Calculated properties

Within r2SCAN, La₂Pd₄AgSn₃ in P4̄m2 is found to have an absorption cross section per particle volume (C_abs/V) for a small sphere immersed in water, 400 to 700 nm of 24 μm²/μm³ and an absorption cross section per particle volume (C_abs/V) for a small sphere immersed in water, 700 to 1350 nm of 7.8 μm²/μm³.
Tm₂Zn₁₇ in R3̄m was studied in r2SCAN, where its CIE 1976 lightness equals 82, its color coordinate a* equals 1, its b* equals -6 and its C* (CIELAB color) equals 6.
Cs₃PtO₂ in Pnnm was studied in HSE06, where its maximum magnitude of the atomic-sphere moment μ(Pt) equals 0.43 μB and its maximum magnitude of the atomic-sphere moment μ(O) equals 0.21 μB.
Ca₃LaB₂₄ in Cmmm was studied in r2SCAN, where its free-carrier plasma energy without interband screening equals 3.13 eV, its lowest bare plasma energy over all polarisations equals 2.46 eV, its energy of the lowest plasmon mode equals 1.15 eV, its interband absorption onset energy equals 2.18 eV, its width of the transparency window above the plasmon equals 1.03 eV and its αs (opaque sample) equals 68 %.
Within r2SCAN, YV₂Fe₅Co₅ in Imm2 is found to have a bulk resistivity times mean free path along the axis where the product is largest of 21.6 ×10⁻¹⁶ Ω m² and a degree of transport spin polarisation of 60 %.
YFe₄Zn₈ in I4/mmm was studied in r2SCAN, where its maximum local spin magnetic moment μ_spin within a sphere equals 2.68 μB, its mean spin-splitting energy over the uppermost 1 eV of the occupied bands equals 0.107 eV, its average spin splitting in the lowest 1 eV of unoccupied states equals 0.099 eV, its highest degree of spin polarisation of an electric current equals 16 % and its min E(other magnetic orders) − min E(altermagnetic orders) equals 7.9 meV per magnetic atom.
CsCoRuF6 in P-1 was studied in r2SCAN+U, where its calculated minimum direct band gap equals 0.66 eV.
Ba₇CoV₆O₂₁Cl₄ in Cmcm was studied in r2SCAN+U, where its E above hull equals 0.0 meV/atom and its D_calc equals 4.56 g/cm3.
Within r2SCAN+rVV10, Sb₃SeBr₄Cl₃ in P3m1 is found to have an electron band mass of 0.50 m0.
Cd₂P₂O₇ in P1̄ was studied in r2SCAN, where its elastic modulus c44 equals 38.2 GPa, its elastic modulus c55 equals 27.6 GPa, its elastic modulus c66 equals 33.1 GPa, its elastic modulus c14 equals -4.2 GPa, its elastic modulus c15 equals 4.9 GPa and its elastic modulus c16 equals -2.8 GPa.
Within r2SCAN, C₂₃H₁₄O in P1̄ is found to have a r2SCAN gap without SOC of 1.95 eV.
Within r2SCAN, YPd₂Sn₂ in I4/mmm is found to have a density of states at the Fermi energy including spin-orbit interaction of 0.49 per eV per atom.
Y₂Cu in C2/m was studied in r2SCAN, where its bulk resistivity times mean free path along the axis where the product is largest equals 44.0 ×10⁻¹⁶ Ω m² and its degree of transport spin polarisation equals -18 %.
La2HgO4 in C2/m was studied in r2SCAN, where its 5d-projected electron count per La site in the occupied bands equals 1.2, its occupied La 5d band center relative to the valence band maximum equals -1.86 eV, its 4f-projected electron count per La site in the occupied bands equals 0.2, its occupied La 4f band center relative to the valence band maximum equals -0.93 eV, its 5d-projected electron count per Hg site in the occupied bands equals 9.6 and its occupied Hg 5d band center relative to the valence band maximum equals -6.14 eV.
CaAg3In2 in C2/m was studied in r2SCAN, where its bulk resistivity times mean free path along the axis where the product is largest equals 29.3 ×10⁻¹⁶ Ω m².
tetradymite-type Sb2Te2Se in R-3m was studied in r2SCAN+rVV10, where its selenium electric field gradient (Vzz) equals 3.98 ×10²¹ V/m² and its selenium electric field gradient (EFG) asymmetry parameter equals 0.00.
Within r2SCAN+rVV10, Cs₈Sb₂S in Immm is found to have a mean Bader charge on cesium atoms of 0.66 e, a mean Bader charge on antimony atoms of -1.88 e and a mean Bader charge on sulfur atoms of -1.51 e.
C₁₁H₁₁FO₂ in P2₁ was studied in r2SCAN+rVV10, where its bulk-to-shear modulus ratio equals 2.29, its speed of longitudinal sound waves equals 3.64 km s⁻¹, its transverse wave speed cT equals 1.91 km s⁻¹, its mean sound speed equals 2.14 km s⁻¹, its characteristic Debye temperature Θ equals 313 K and its minimal lattice thermal conductivity (k_min) equals 1.0 W/m·K.
Within r2SCAN, ScZr2As3 in C2/m is found to have an ε2^inter(0.5 eV) of 41, an ε2^inter(0.75 eV) of 25, an ε2^inter(1 eV) of 16, an ε2^inter(1.25 eV) of 14, an ε2^inter(1.5 eV) of 12 and an ε2^inter(2 eV) of 10.
Within r2SCAN, Ti₅Sb in P6̄2m is found to have a ΔEf of -0.20 eV/atom.
Ti₂MnNiPt₂Ga₂ in P4̄m2 was studied in r2SCAN, where its g(EF) equals 0.61 per eV per atom.
Within r2SCAN, WFeGe in F4̄3m is found to have a r2SCAN gap without SOC of 0.36 eV.
TaV₂Mo in P4/mmm was studied in r2SCAN, where its calculated fundamental gap including spin–orbit effects equals 0.00 eV.
Within r2SCAN, TiRh₃In₂ in P4/mmm is found to have a shortest Ti–Rh bond length of 2.63 Å and a shortest Rh–In bond length of 2.78 Å.
TlAgNpCl6 in P-31c was studied in r2SCAN+rVV10, where its magnetic moment per atom equals 0.33 Bohr magnetons per atom.
Within r2SCAN+U+rVV10, BiCu₂Cl₆ in C2 is found to have a valence band edge splitting ΔEv between spin channels of 0.36 eV and an onset of opposite-spin states above the bottom of the conduction band of 2.61 eV.
Within r2SCAN+U, KIn2WF8 in C2/m is found to have a magnetic moment per atom of 0.00 Bohr magnetons per atom.
CaP in P6̄m2 was studied in r2SCAN shifted to the HSE06 gap, where its refractive index for 589 nm light polarised normal to the c axis equals 2.80 and its refractive index along the c axis at 589 nm equals 4.56.
Within r2SCAN, IrTa(PO₄)₃ in P1 is found to have an electron DOS mass mde of 8.3 m0, an effective density of states at the conduction band edge at 300 K of 6e+20 cm⁻³, an E(next same-spin CB) − E(lowest CB) of 0.02 eV, an energy offset to the CBM of the other spin channel of 2.27 eV, an effective mass of a hole (m*h) of 10 m0 and a hole DOS effective mass of 5.1 m0.
Within r2SCAN+rVV10, Rb₂LaInBr₆ in P2₁/c is found to have an E above hull of 63 meV/atom, a cohesive energy (E_coh) of 3.58 eV/atom and a D_calc of 3.95 g/cm3.
Within HSE06, RbKIn2I4 in P2/m is found to have a calculated minimum direct band gap of 3.12 eV, a calculated fundamental gap including spin–orbit effects of 3.02 eV and a calculated min. direct gap (incl. SOC) of 3.02 eV.
Y₂HfGe₂ in P4/mbm was studied in r2SCAN, where its g(EF) equals 0.61 per eV per atom.